Simulation summary

GaIr2Ta (100) (#139), thickness t = 6.0 Å by DFT-r2SCAN (remark: doubtful) → density of states within about 0.2 eV of the Fermi energy 0.884 states/eV per atom
Ta8Au (I4/mmm), (110) surface, 20.4 Å film by DFT-r2SCAN → density of states within about 0.2 eV of the Fermi energy 0.888 states/eV per atom
RhWNb6 (#139) by EV93 → density of states within about 0.2 eV of the Fermi energy 0.737 states/eV per atom
tin arsenide, (100)-oriented slab, about 8 Å thick, with indium in place of the outermost tin by DFT-r2SCAN (remark: doubtful) → density of states within about 0.2 eV of the Fermi energy 0.336 states/eV per atom
GaNi2La2 (100) (#127), thickness t = 3.6 Å by r2SCAN+rVV10 (remark: doubtful) → density of states within about 0.2 eV of the Fermi energy 0.648 states/eV per atom
La2Pd6B (P-3m1), (0001) surface, 10.6 Å film by GAM → density of states within about 0.2 eV of the Fermi energy 0.343 states/eV per atom
Al6Au2Pd (001) (#71), thickness t = 12.6 Å by optB86b-vdW → density of states within about 0.2 eV of the Fermi energy 0.395 states/eV per atom
TaFr2Cl6 (#225) by HSEsol → density of states within about 0.2 eV of the Fermi energy 1.203 states/eV per atom